Calculated properties

Calculations on a substitutional Pb impurity at the Al site (site 2 of 2) in gallium aluminum arsenide (Ga$_4$Al$_3$As$_7$) in #1 (on 1 of 6 sublattice sites) with DFT (r2SCAN) (remark: doubtful: the moment doesn't fit the electron count, so bands are partly filled on this k-mesh) yield a calculated largest gap near E$_F$ of 0.766 eV and a calculated gap between the highest occupied and lowest unoccupied levels of 0.000 eV.